Computed values

## La4Y2O9 (R3), under biaxial strain of +1% in the (0001) plane
PBE results
remark: doubtful
directionally averaged hole effective mass (harmonic mean): 2.871 mₑ

## Bi3As5O12 (P1)
r2SCAN+D3(BJ) results
remark: doubtful
directionally averaged hole effective mass (harmonic mean): 3.140 mₑ